Computed values

crystal  case  theory  remark  log10 of the relative uptake rate on Cu(111) versus SiOCH at 150 °C  log10 of the relative uptake rate on Cu(111) versus SiOCH at 250 °C  log10 of the relative uptake rate on Cu(111) versus SiOCH at 350 °C
clean Cu(111) vs. methylated amorphous SiO2 as a proxy for SiOCH, with Si-CH3 and OH densities of 2.8 and 1.4 nm⁻²  initial uptake of bis(cyclopentadienyl)ruthenium after the inhibitor acetylacetone (enol) (100 Pa; a full layer wherever it stays), precursor pressure of 10 Pa  transition-state theory on optB88-vdW//r²SCAN+rVV10 (no better than guessing on published processes)  r2SCAN+rVV10 missed its lab check on sticking probabilities; first steps on ideal surfaces, not a film's selectivity; one patch of a glass that a learned potential made; the slab may have a lower form; this approach missed its lab check on selectivity; uptake on Cu(111) is rough; uptake on SiOCH may be too low  11.2  8.3  6.5